When PtPd3Mn4 (P4/mmm) is calculated with LDA (remark: not the ground state; doubtful), the spin polarisation in the vicinity of the Fermi level is -46.77 %.
When SiF4 (I-43m) is calculated with RS-DDH, the computed Eg^dir is 15.30 eV.
We ran SevenNet-l3i5 (machine-learned potential) on La2BiO2 (I4/mmm) (+0.8% biaxial strain in the (001) plane) and found that its V/N is 24.1 Å³ per atom.
When HfCu3S4 (P-43m) is calculated with PET-OMat-S (machine-learned potential), the polycrystalline longitudinal sound velocity is 3.623 km/s, the transverse sound velocity vt of the polycrystalline aggregate is 2.062 km/s and the Debye temperature (elastic) is 244.9 K.